r²SCAN run on Ba5Rh2Au2 (Cmce) finished: electric field gradient (EFG) Vzz at gold nuclei = -7.90 ×10²¹ V/m², ηQ(Au) = 0.15, magnitude of the Au quadrupole coupling constant = 105 MHz, position of the highest-frequency peak in the gold NQR spectrum = 52.5 MHz
r²SCAN run on Cu5AuGe (Cmmm) finished: electric field gradient (EFG) Vzz at gold nuclei = 22.6 ×10²¹ V/m², ηQ(Au) = 0.35, magnitude of the Au quadrupole coupling constant = 299 MHz, position of the highest-frequency peak in the gold NQR spectrum = 153 MHz
r²SCAN run on Ba5In2Al2IrO13Cl (P63/mmc) finished: electric field gradient (EFG) Vzz at iridium nuclei = -43.2 ×10²¹ V/m², ηQ(Ir) = 0.04, magnitude of the Ir quadrupole coupling constant = 853 MHz, position of the highest-frequency peak in the iridium NQR spectrum = 427 MHz
r²SCAN+rVV10 run on PbHgI2 (R3m) finished: electric field gradient (EFG) Vzz at lead nuclei = 1.04 ×10²¹ V/m², electric field gradient (EFG) Vzz at mercury nuclei = -1.79 ×10²¹ V/m², ηQ(Hg) = 0.00, magnitude of the Hg quadrupole coupling constant = 16.7 MHz, position of the highest-frequency peak in the mercury NQR spectrum = 8.37 MHz
r²SCAN run on Ba8MgIn2 (C2/m) finished: electric field gradient (EFG) Vzz at magnesium nuclei = 0.35 ×10²¹ V/m², ηQ(Mg) = 0.54, magnitude of the Mg quadrupole coupling constant = 1.70 MHz, position of the highest-frequency peak in the magnesium NQR spectrum = 0.486 MHz, electric field gradient (EFG) Vzz at indium nuclei = -6.55 ×10²¹ V/m², ηQ(In) = 0.65
r²SCAN run on CaIrB (Cmce) finished: electric field gradient (EFG) Vzz at iridium nuclei = -58.0 ×10²¹ V/m², ηQ(Ir) = 0.23
r²SCAN run on V2Fe2Au (P4/mbm) finished: electric field gradient (EFG) Vzz at iron nuclei = -2.48 ×10²¹ V/m²
r²SCAN run on CaIr2Zn5 (Immm) finished: electric field gradient (EFG) Vzz at iridium nuclei = 5.87 ×10²¹ V/m², ηQ(Ir) = 0.39
r²SCAN+rVV10 run on PdIrBr6 (C2/m) finished: electric field gradient (EFG) Vzz at iridium nuclei = 6.41 ×10²¹ V/m², ηQ(Ir) = 0.98, magnitude of the Ir quadrupole coupling constant = 126 MHz, position of the highest-frequency peak in the iridium NQR spectrum = 72.7 MHz
r²SCAN run on Ca2RhIrZn (Imm2) finished: electric field gradient (EFG) Vzz at iridium nuclei = 20.6 ×10²¹ V/m², ηQ(Ir) = 0.91, magnitude of the Ir quadrupole coupling constant = 406 MHz, position of the highest-frequency peak in the iridium NQR spectrum = 230 MHz
r²SCAN+rVV10 run on La2AuInSe5 (Cmc21) finished: electric field gradient (EFG) Vzz at gold nuclei = 37.3 ×10²¹ V/m², ηQ(Au) = 0.32, magnitude of the Au quadrupole coupling constant = 494 MHz, position of the highest-frequency peak in the gold NQR spectrum = 251 MHz
r²SCAN run on Y2NiIr3 (R-3m) finished: electric field gradient (EFG) Vzz at iridium nuclei = -23.6 ×10²¹ V/m², ηQ(Ir) = 0.59, magnitude of the Ir quadrupole coupling constant = 465 MHz, position of the highest-frequency peak in the iridium NQR spectrum = 246 MHz
r²SCAN run on Ir2AgGa2 (P4/mbm) finished: electric field gradient (EFG) Vzz at iridium nuclei = -17.9 ×10²¹ V/m², ηQ(Ir) = 0.72, magnitude of the Ir quadrupole coupling constant = 353 MHz, position of the highest-frequency peak in the iridium NQR spectrum = 191 MHz
r²SCAN run on Sr2HgNpO6 (C2/m) finished: electric field gradient (EFG) Vzz at mercury nuclei = 29.6 ×10²¹ V/m², ηQ(Hg) = 0.27
r²SCAN run on CaAuZnGa2 (Imm2) finished: electric field gradient (EFG) Vzz at gold nuclei = -12.4 ×10²¹ V/m², ηQ(Au) = 0.76
r²SCAN run on Ru3Pt (P-6m2) finished: electric field gradient (EFG) Vzz at platinum nuclei = 1.47 ×10²¹ V/m², ηQ(Pt) = 0.00